Simulation summary

Crystal; Space group; System; Functional; Formation energy with Fermi level at valence band top (charge 0) [eV]; Formation energy with Fermi level at valence band top (charge -1) [eV]
Ag2SnSe3; Imm2; Al on Sn's site, in the growth that favours it most; r2SCAN+rVV10 with HSE06 band edges; 0.43; 0.52